Simulation summary

r²SCAN-D4//ωB97X-D3(BJ) predicts that gaseous NbH2 (name: niobium dihydride) (remark: the doublet is spin-contaminated, so the true gap may differ much) has an Eel(doublet) − Eel(quartet) of 0.49 eV.
LAK on r²SCAN geometries gives an In atom (neighbours O at 2.03, 2.06, 2.10, 2.21 and 2.30 Å; nearest metal Ga at 3.13 Å; 2.44 Å from the defect) at an O vacancy (charge +1; the missing O was bonded to 3 In; nearest metals In at 2.1 Å, In at 2.4 Å, In at 3.2 Å, In at 3.3 Å and Ga at 3.5 Å) in amorphous InGaZnO_x (In/Ga/Zn molar ratio 3/2/1) (remark: not checked against measurements; a learned potential made the glass; it may ionize in a larger cell; the isotropic part lacks core polarization; this form is never the stable one in HSE06) an isotropic hyperfine constant A_iso of ¹¹⁵In of 494 MHz, a principal ¹¹⁵In hyperfine coupling constant of least magnitude of 481 MHz, a principal ¹¹⁵In hyperfine coupling constant of intermediate magnitude of 482 MHz and an A_max(¹¹⁵In) (hyperfine principal value of largest magnitude) of 518 MHz.
transition-state theory on r²SCAN+rVV10 gives the reaction Mo(C6H6)2 → Mo(C6H6)* + C6H6 on NH₂/NH-terminated amorphous Si₃N₄ (4.3 NH₂/nm², 4.3 NH/nm²) (10 Pa gas pressure, 1.16 nm² cell) (remark: this method missed its lab check on sticking probabilities; a lower path may exist; a structure isn't fully relaxed; its edge-sharing tetrahedra may be unusually reactive; one patch of a glass that a learned potential made; the saddle may be that of another motion; the slab has a lower form) a log10 of the reaction probability per impingement at T = 250 °C of -17.4.
PBEsol at r²SCAN's lattice gives the (Ge_Y + N_O) complex in cubic yttrium oxide (space group Ia-3, no. 206) (charge +4, C1 symmetry, local vibrational mode: the highest of 4 found about its light atoms) (remark: its lab check passed, but had no case like this) a harmonic wavenumber of 918 1/cm.